Simulation summary

compound  symmetry  system  theory  remark  result
B-Nb2O5  -  niobium-site indium  r2SCAN with HSE06 band edges + a polaron self-interaction correction  a charge may not be stable; such peaks were too low in GaN  peak photon energy emitted if electron capture by the -1 charge state is radiative 1.61 eV
one Xe atom on free-standing graphene with a ten-atom hole (two fused rings) whose 8 rim atoms each carry one H  -  -  transition-state theory on r2SCAN+rVV10  not checked against measurements; rough, by a factor of ten or more; no tunnelling  log10 of the permeation rate per pore in s⁻¹ from the gas at 1 bar and 25 °C -6.6; log10 of the permeation rate prefactor (s⁻¹ per pore, from the gas phase at 1 bar, 25 °C) 5.8; log10 of the permeation rate per pore in s⁻¹ from the gas at 1 bar and 400 °C 0.5; log10 of the permeation rate prefactor (s⁻¹ per pore, from the gas phase at 1 bar, 400 °C) 5.9
CH3CH(CH2)CH3 transfer from adsorbed Ta(CH3CH(CH2)CH3)Br4 to the Al-terminated Al3Ta(110) surface to leave adsorbed TaBr4  -  -  rev-vdW-DF2  this method missed its lab check; the barrier may be too low, as DFT didn't follow the whole path  reaction barrier measured from the adsorbed reactant 0.13 eV
4H-SiC  P63mc  interstitial N, 4H polytype, neutral, 1 unpaired electron, 1e20 defects/cm³  HSE06 (partly with r2SCAN force constants) + T-matrix and Boltzmann transport  the same calculation in r2SCAN missed its lab check; leaves out scattering by the defect's spin or reorientation; from a small supercell, whose images affect the defect strongly  phonon thermal conductivity normal to the c-axis at 300 K 255 W/(m K); c-axis lattice thermal conductivity κL at 300 K 214 W/(m K)
amorphous In-Ga-Zn-O (In:Ga:Zn = 1:3:2)  -  O atom (bonded to 1 In and 2 Ga; 3.85 Å from the defect) at interstitial H (charge -1; as a hydroxyl; nearest metals Zn at 2.4 Å, In at 2.7 Å, In at 2.8 Å, Ga at 2.8 Å and Ga at 3.0 Å)  HSE06 on r2SCAN geometries  such values missed their lab check; a learned potential made the glass; it may ionize in a larger cell; metals trap two of the electrons, and in HSE06 such forms are almost never as stable as charge +1  ¹⁷O quadrupole coupling constant (C_Q) -4.20 MHz
monoclinic ZnGaInO4  P2/m  zinc on the gallium site next to hydrogen in an interstitial position, with its cations ordered, net spin 1 μB at charge +1 and 0 μB at charge 0  DD-r2SCAN  -  (+/0) level relative to the valence band maximum 0.76 eV; (+/0) level's depth below the conduction band minimum 3.32 eV
α-Al2O3  R-3c  Cu on Al's site, neutral, 2 unpaired electrons, 1e20 defects/cm³, averaged over directions  HSE06 (partly with r2SCAN force constants) + T-matrix and Boltzmann transport  the same calculation in r2SCAN missed its lab check; leaves out scattering by the defect's spin or reorientation  κL at 200 K 59.4 W/(m K); κL at 400 K 23.7 W/(m K); κL at 600 K 15.5 W/(m K)
gas-phase dissociation AlMe(NMe3)⁺ → Al(NMe3) + CH3⁺  -  -  ωB97M-V//ωB97X-D3(BJ)  not checked against measurements  E_diss at 0 K 6.80 eV